formula & system & theory & remark & ΔE_B(Ru 3d5/2) relative to the substrate line [eV] \\
\hline
pristine RuAl(110) & surface Ru atom (bonded to H, 6 Al and 4 Ru, and to C of the adsorbate; 0.1 Å above the adsorbate-free surface's top heavy atom) beside reacted ZnEt2 (split into C2H5Zn (on Ru) and C2H5 (on Ru)), at a coverage of 1.00/nm² & PBEsol ΔSCF on r2SCAN+rVV10 geometries & its lab check passed, but had no case like this; other products may be lower & 0.08 \\